Simulation summary

According to HSE06 with r2SCAN's spin-orbit shift, CF on GaTe has a computed lower sheet's gap of 2.11 eV and a computed upper sheet's gap of 4.91 eV.
At the HSE06 with r2SCAN's spin-orbit shift level, a vertical MoxW1−xS2 (x = 0.5)/WS2 heterostructure of monolayers shows a computed lower sheet's gap of 2.04 eV and a computed upper sheet's gap of 2.05 eV.
According to HSE06 with r2SCAN's spin-orbit shift, a vertical AlOCl/PtSTe heterostructure of monolayers has a computed lower sheet's gap of 1.23 eV and a computed upper sheet's gap of 7.51 eV.
At the HSE06 with r2SCAN's spin-orbit shift level, Mo0.25W0.75S2 on HfS2 shows a computed lower sheet's gap of 2.01 eV and a computed upper sheet's gap of 2.05 eV.
According to HSE06 with r2SCAN's spin-orbit shift, a vertical ScOBr/SnSe heterostructure of monolayers has a computed lower sheet's gap of 1.51 eV and a computed upper sheet's gap of 4.83 eV.
According to HSE06 with r2SCAN's spin-orbit shift, a vertical BiITe/BiTeI heterostructure of monolayers has a computed lower sheet's gap of 1.17 eV and a computed upper sheet's gap of 1.17 eV.
According to HSE06 with r2SCAN's spin-orbit shift, a vertical MoTe2/PdSe2 heterostructure of monolayers has a computed lower sheet's gap of 2.25 eV and a computed upper sheet's gap of 1.37 eV.
At the HSE06 with r2SCAN's spin-orbit shift level, a vertical Sb2Te2Se/MoTeS heterostructure of monolayers shows a computed lower sheet's gap of 1.49 eV and a computed upper sheet's gap of 0.762 eV.
At the HSE06 with r2SCAN's spin-orbit shift level, a vertical GaSe/phosphorene heterostructure of monolayers shows a computed lower sheet's gap of 1.55 eV and a computed upper sheet's gap of 2.98 eV.
At the HSE06 with r2SCAN's spin-orbit shift level, a vertical HfSe2/ZrSeS heterostructure of monolayers shows a computed lower sheet's gap of 1.38 eV and a computed upper sheet's gap of 1.13 eV.
According to HSE06 with r2SCAN's spin-orbit shift, PdS2 on PtTe2 has a computed lower sheet's gap of 0.646 eV and a computed upper sheet's gap of 2.21 eV.
At the HSE06 with r2SCAN's spin-orbit shift level, MgBr2 on GeSe shows a computed lower sheet's gap of 1.82 eV and a computed upper sheet's gap of 5.90 eV.